crystal & case & method & remark & infrared intensity (per cell, field normal to the surface) [km/mol] \\
\hline
SiO$_{2}$ (amorphous, dried, strained and exposed Si sites, 1.4 free OH/nm²) & band of the Si-O stretch of OH bonded to Si (mixed with the motion of the slab's own bonds; 2 modes per cell), supercell cross-section 1.5 nm² & rev-vdW-DF2 & not checked against measurements; one small patch, and a learned potential made the glass & 23 \\
H-passivated Si(100)-2×1 surface made up of H–Si–Si–H dimers & band of the antisymmetric C-H stretch of CH3 bonded to C (2 modes per cell) at the reacting site after the step Si-H* + Si(nPr)Cl3 → Si-Si(nPr)Cl2* + HCl, supercell cross-section 1.2 nm² & DFT (PBEsol) & not checked against measurements; the product may have lower forms & 14 \\